Computed values

[r²SCAN on r²SCAN+rVV10 geometries] low-density amorphous SiO2, reaction Si-O + HF → Si-F + H-O of one molecule with one Si-O bond, at one 1.61 Å bond picked for a low transition state, with the attacked Si bonded to 4 O, and the leaving O to 2 Si at an angle of 125° to the bond (remark: the same calculation in r2SCAN+rVV10 missed its lab check on reaction energies; the glass is a bond-switching model): reaction energy ΔE referenced to the isolated molecule and the bare glass, negative if favorable = -0.28 eV
[r²SCAN+rVV10//rev-vdW-DF2] reaction Ru(C2H5)Cp(CO)* → Ru(C2H5)(CO)* + (Cp)* on Ru(0001) (remark: this method puts whole depositions too far uphill): ΔEr (each adsorbed species calculated separately) = -0.74 eV
[rev-vdW-DF2] Ir(CH2CHCH2)3* + O* → Ir(CH2CHCH2)2(CH2CHCH)* + OH* on Ir(111) (remark: this method puts whole depositions too far uphill): ΔEr (each adsorbed species calculated separately) = -2.51 eV
[RPBE//rev-vdW-DF2] reaction Mo(Cp)* + O* → Mo(cyclo[CCHCHCHCH])* + OH* on Mo(321) (remark: this method puts whole depositions too far uphill): ΔEr (each adsorbed species calculated separately) = 0.12 eV